At the PBE level, cubic VRuSi (#216) (constrained to the VNiSi lattice) shows a calculated band gap of 0.00 eV.
According to PBEsol, cubic Na2O (#224) has a calculated smallest direct gap of 0.702 eV.
According to SevenNet-0 (machine-learned potential), tetragonal Pb4C3Ge (#115) ((001)-plane biaxial strain: +1%) (remark: doubtful: it relaxed to a cell whose proportions differ from the given one's by over 8%) has an energy relative to the unstrained cell of 0.765 meV/atom and a mean in-plane stress, positive in tension of 0.530 GPa.
According to PBEsol, Cs3AgO (P63/mmc) (remark: without LO-TO splitting) has a highest zone-center phonon frequency of 315 cm-1.
According to LDA, trigonal ScGe2SbS5 (#156) (remark: doubtful: it includes the strain energy of another functional's geometry) has a formation energy of -0.80 eV/atom.
According to PBEsol, rhombohedral InGa4As4Sb (#160) has a lattice constant a of 4.134 Å, a lattice constant c of 50.67 Å, a density of 5.416 g/cm³ and a mean distance to the nearest neighbour of 2.488 Å.
At the PBE level, tetragonal WRuO4 (#113) shows a volume of 11.1 Å³/atom.
According to LDA, monoclinic ordered InP0.5Sb0.5 (#8) ((001)-plane biaxial strain: -0.5%) has a volume of 23.0 Å³/atom.